First-principles data

hybrid DFT (HSE06) gives the La–Ga complex (LaZr–GaZr) in m-zirconium(IV) oxide (charge -1, spin 1/2, about C1 symmetry, nucleus: Zr with 7 O at 2.07 to 2.22 Å, 2.18 Å from the atom with the most spin) (remark: this charge is never the stable one; the isotropic part is numerically unsure by about 3 MHz; the isotropic part lacks core polarization) an isotropic ⁹¹Zr hyperfine coupling a of 6.02 MHz.
r²SCAN on HSE06 geometries predicts that the Sr–Sr complex (SrHf–SrHf) in ordered Hf0.5Zr0.5O2 (space group Pc) (polar orthorhombic phase, Hf and Zr in alternate (001) planes, charge -1, spin 1/2, about C1 symmetry, nucleus: Zr with 7 O at 2.03 to 2.38 Å, 2.11 Å from the atom with the most spin) (remark: this charge is never the stable one; the isotropic part is numerically unsure by about 3 MHz; the isotropic part lacks core polarization; in a test radical the isotropic part was over 25% off the all-electron value) has an isotropic ⁹¹Zr hyperfine coupling a of 12.5 MHz.